{"compound": "tetragonal thulium vanadate", "space_group": "I4₁/a", "system": "point defect Si(V)", "method": "the study of a defect (r2SCAN, along one configuration coordinate)", "defect's Huang-Rhys factor": 17.6}
{"compound": "AlSi38BC38N2", "space_group": "Pm", "system": "Sc on Si's site", "method": "r2SCAN meta-GGA", "defect's Huang-Rhys factor": 1.9, "room-temperature width of the acceptor's emission band [eV]": 0.40}
{"compound": "monoclinic BiAuW₂O₈", "space_group": "C2/c", "system": "point defect Nb(W)", "method": "the study of a defect (r2SCAN, along one configuration coordinate)", "defect's Huang-Rhys factor": 19.7}
{"compound": "CuZn2AlTe4", "space_group": "Pnma", "system": "Sb on Te's site", "method": "the study of a defect (r2SCAN+rVV10, along one configuration coordinate)", "defect's Huang-Rhys factor": 6.8}